DFT results

## orthorhombic ZrHfPbBaO6 (space group #47)
GLLB-SC results
calculated minimum direct band gap: 6.144 eV

## 2H-Si, under biaxial strain of -0.75% in the (0001) plane
GW (G0W0@LDA) results
calculated minimum direct band gap: 1.744 eV
experiment: unstrained Si (Fd-3m): smallest direct gap 3.38 eV (298 K, approximate, transition at zone centre, electromodulation reflectance)

## orthorhombic CuAuCsI3 (space group #40)
DFT (PBE) results
calculated minimum direct band gap: 1.064 eV

## orthorhombic SiCO4 (space group #65)
HSE06@PBE results
calculated minimum direct band gap: 4.553 eV